Calculated properties

GaAlAsSb (space group P3m1), (0001) biaxial strain, ε = -2% by PBE+D4 (remark: doubtful) → electron effective mass m* 0.30 m_0
GaB2N2P (space group P3m1), on the lattice of AlB2N2P by LDA → electron effective mass m* 0.40 m_0